r2SCAN ΔSCF run on ordered Hf0.5Zr0.5O2 (Pc), Y(Zr)–H(i) pair, polar orthorhombic phase, Hf and Zr in alternate (001) planes, charge -2, atom: O with 2 Hf at 2.06 to 2.32 Å, 1 Zr at 2.21 Å, 1 Y at 2.22 Å and 3 O at 2.41 to 2.59 Å, 2.2 Å from the defect (remark: such values missed their lab check) finished: core-level O 1s binding-energy shift (relative to the same site in the perfect crystal) = -0.47 eV, core-level O 1s binding-energy shift (relative to the mean over O's sites in the perfect crystal) = -0.69 eV, initial-state part of the O 1s shift (relative to the same site in the perfect crystal) = -0.50 eV, final-state (screening) part of the O 1s shift (relative to the same site in the perfect crystal) = 0.03 eV
HSE06 ΔSCF run on bilayer of a-ZrO2 on top of a-Al2O3, O atom (bonded to 3 Zr at 2.02 to 2.21 Å; 2.3 Å from the defect's centre; 0.7 Å into the amorphous ZrO2 from the interface) at an O vacancy (charge 0; 1.8 Å into the amorphous ZrO2 from the interface) in a stack (remark: atoms' shifts narrowly missed their lab check; one small model of the interface) finished: core-level O 1s binding-energy shift (relative to the mean line inside the amorphous ZrO2 without the defect) = 0.04 eV